Simulation summary

Crystal & Symmetry & Case & Method & Electron affinity (EA) [eV] \\
\hline
pseudobrookite-type Ga2TiO5 & - & (100) surface, Ga2TiO5 termination above Ga2TiO5, from the bulk band edges & DFT-r2SCAN & 3.6 \\
ordered Cd0.5Zn0.5Te & R3m & (11-20) surface, CdZnTe2 termination above CdZnTe2, from the bulk band edges & DFT-HSE06 & 3.9 \\